DFT results

- hexagonal Ag2O (space group P-3m1), +2% uniaxial strain along [11-20], other dimensions held: PBE average distance from each atom to its closest neighbor 2.337 Å, d<sub>min</sub>(Ag–first shell) 2.337 Å, first-shell Ag bond distance (max.) 2.362 Å
- orthorhombic GeS, +2.4% biaxial strain parallel to (100), zero out-of-plane strain: rev-vdW-DF2 average distance from each atom to its closest neighbor 2.456 Å, d<sub>min</sub>(Ge–first shell) 2.456 Å, first-shell Ge bond distance (max.) 2.490 Å
- ScGaO3 (space group R3c), on the lattice of ScAlO3: PBE average distance from each atom to its closest neighbor 1.930 Å, Ga-site bond length averaged over the 6 nearest neighbours 1.978 Å
- RuFeCSe, sheet: PBEsol average distance from each atom to its closest neighbor 2.101 Å, height difference Δz between the highest and lowest atoms 5.343 Å, cell length a 2.813 Å, b 5.228 Å, Se-site bond length averaged over the 6 nearest neighbours 2.607 Å
- Ba<sub>3</sub>Pb<sub>2</sub>O<sub>7</sub> (space group Fmmm), constrained to the Ba<sub>3</sub>Ti<sub>2</sub>O<sub>7</sub> lattice: PBEsol average distance from each atom to its closest neighbor 2.162 Å, Pb-site bond length averaged over the 6 nearest neighbours 2.038 Å
- cubic BaF<sub>2</sub>: PBEsol average distance from each atom to its closest neighbor 2.670 Å, cell length a 6.166 Å, Ba-site bond length averaged over the 8 nearest neighbours 2.670 Å; vs expt.: a = 6.2 Å (fluorite type)
- NbAlMn2S6 (space group R3, No. 146), in the unit cell of Cd2AlNbS6: PBE average distance from each atom to its closest neighbor 2.433 Å, avg. 1NN shell distance (Mn site) 2.628 Å
- WSe2, sheet: PBEsol average distance from each atom to its closest neighbor 2.535 Å, height difference Δz between the highest and lowest atoms 3.764 Å, cell length a 3.251 Å, b 5.880 Å, Se-site bond length averaged over the 3 nearest neighbours 2.560 Å
- Sc<sub>2</sub>TaNbRu<sub>4</sub>Si<sub>4</sub> (space group Pm), shear strain of +2.25% between the [001] and [100] directions: PBE average distance from each atom to its closest neighbor 2.534 Å, d<sub>min</sub>(Ta–first shell) 2.737 Å, first-shell Ta bond distance (max.) 3.588 Å
- YGaN<sub>2</sub> (space group P-4m2), constrained to the InGaN<sub>2</sub> lattice: PBEsol average distance from each atom to its closest neighbor 2.005 Å, Y-site bond length averaged over the 4 nearest neighbours 2.163 Å
- Sr<sub>2</sub>H<sub>2</sub>ClBr (space group P4mm), uniaxial strain ∥ [100]: +1.6%, transverse dimensions constant: PBEsol average distance from each atom to its closest neighbor 2.690 Å, d<sub>min</sub>(H–first shell) 2.459 Å, first-shell H bond distance (max.) 2.509 Å
- Mn2VSbTe5, sheet, +1% biaxial strain in its plane: PBEsol average distance from each atom to its closest neighbor 2.820 Å, height difference Δz between the highest and lowest atoms 13.31 Å, d<sub>min</sub>(Sb–first shell) 2.938 Å, first-shell Sb bond distance (max.) 3.158 Å